## TiSnSi$_{2}$O$_{8}$ (space group P3), ordering with P3 symmetry, 50% of pairs unlike
r2SCAN results
remark: doubtful: it includes the strain energy of another functional's geometry
energy per atom referenced to the P3-ordered phase with 25% unlike pairs: -8.416 meV per atom